Task: estimate the binary-encounter-Bethe (BEB) theory on Hartree-Fock orbitals with an ωB97M-V threshold result for gaseous WOBr (name: bromooxotungsten) (remark: not checked against measurements; Hartree-Fock's electronic state may differ from DFT's).
Answer: peak total electron-impact ionisation cross-section 9.54 Å² and peak position of the electron-impact ionization cross section 72 eV

Q: What does binary-encounter-Bethe (BEB) theory on Hartree-Fock orbitals with an ωB97M-V threshold give for gaseous Pb(OH) (name: hydroxolead) (remark: not checked against measurements; too low, as an outer core shell is left out)?
A: The peak total electron-impact ionisation cross-section is 6.13 Å² and the peak position of the electron-impact ionization cross section is 61 eV.

Q: What does binary-encounter-Bethe (BEB) theory on Hartree-Fock orbitals with an ωB97M-V threshold give for gaseous PdCl2 (name: palladium dichloride) (remark: not checked against measurements; Hartree-Fock's electronic state may differ from DFT's)?
A: The peak total electron-impact ionisation cross-section is 10.3 Å² and the peak position of the electron-impact ionization cross section is 75 eV.

Task: estimate the binary-encounter-Bethe (BEB) theory on Hartree-Fock orbitals with an ωB97M-V threshold result for gaseous Mo(CO)5 (name: pentacarbonylmolybdenum) (remark: not checked against measurements; its ionization threshold is unsure; Hartree-Fock's electronic state may differ from DFT's).
Answer: peak total electron-impact ionisation cross-section 18.3 Å² and peak position of the electron-impact ionization cross section 89 eV

Q: What does binary-encounter-Bethe (BEB) theory on Hartree-Fock orbitals with an ωB97M-V threshold give for gaseous OF2 (name: oxygen difluoride)?
A: The peak total electron-impact ionisation cross-section is 3.55 Å².

Q: What does binary-encounter-Bethe (BEB) theory on Hartree-Fock orbitals with an ωB97M-V threshold give for gaseous Sn(NEtMe)3 (name: tris(ethylmethylamido)tin) (remark: not checked against measurements)?
A: The peak total electron-impact ionisation cross-section is 34.7 Å² and the peak position of the electron-impact ionization cross section is 74 eV.

Task: estimate the binary-encounter-Bethe (BEB) theory on Hartree-Fock orbitals with an ωB97M-V threshold result for gaseous MnF4 (name: manganese tetrafluoride) (remark: not checked against measurements; its ionization threshold is unsure; Hartree-Fock's electronic state may differ from DFT's).
Answer: peak total electron-impact ionisation cross-section 6.23 Å² and peak position of the electron-impact ionization cross section 132 eV

Task: estimate the binary-encounter-Bethe (BEB) theory on Hartree-Fock orbitals with an ωB97M-V threshold result for gaseous Zr(NMe2)(OH)2 (name: (dimethylamido)dihydroxozirconium) (remark: not checked against measurements; Hartree-Fock's electronic state may differ from DFT's).
Answer: peak total electron-impact ionisation cross-section 16.1 Å² and peak position of the electron-impact ionization cross section 78 eV